Formula & System & Functional & Remark & Result \\
\hline
freestanding HfO2 membrane with (001) faces and 2 cation layers, derived from the polar oIII polymorph (Pca2_1) & polar axis c, with 1 × (F⁻ added on the positive face and O replaced by F on the negative face) per 26 Å² cell, faces named by its polarization as cut & HSE06 on r2SCAN+rVV10 geometries & not checked against measurements; the film left that phase as it relaxed, and what it became depends on the search; the k-mesh can miss a band edge & ionization potential E_vac − E_VBM at the positively polarized surface 9.76 eV; ionization energy (IE) at the face with negative polarization charge 8.71 eV; electron affinity (positive polarization face) 4.16 eV; depth of the conduction band minimum below the vacuum level of the negative polar face 3.11 eV; calculated band-gap energy (counting any surface states) 5.59 eV \\
isolated slab with 7 metal-atom layers built from bulk P42/nmc ZrO2 in the (110) orientation & indexed on a 3.6 × 3.6 × 5.2 Å cell, bare & one-shot HSE06 on r2SCAN+rVV10 orbitals and geometries & not checked against measurements; it may have no barrier to the lower form; only metastable; the k-mesh can miss a band edge & IP (average of both sides) 8.20 eV; depth of the conduction band minimum below the vacuum level, averaged over both faces 3.33 eV; calculated band-gap energy (counting any surface states) 4.86 eV \\
Pbcn Hf0.5Zr0.5O2 (111) slab in vacuum (5 cation layers) & indexed on a 4.9 × 5.7 × 5.2 Å cell, Hf and Zr in alternate planes, with 4 H2O taken up on each face per 48 Å² cell & r2SCAN+rVV10 & not checked against measurements; some molecules are loosely bound and turn easily; sensitive to the arrangement of H; the k-mesh can miss a band edge & IP (surface with the higher vacuum level) 7.32 eV; ionization energy of the surface with the lower vacuum level 6.57 eV; electron affinity referenced to the higher of the slab's two vacuum levels 2.22 eV; electron affinity of the surface with the lower vacuum level 1.47 eV; calculated band-gap energy (counting any surface states) 5.10 eV \\